atomic F adsorbed on Si-terminated IrSi(011) (axes b < a < c) precovered with 15.3 Si per nm², 1.57 nm² cell
functional: rev-vdW-DF2
remark: the surface itself rearranges; the layer is metastable
Bader charge on the adsorbate (net): -0.86 e
adsorbate-induced work function change: 0.13 eV
maximum harmonic vibrational wavenumber of the adsorbate: 623 cm^-1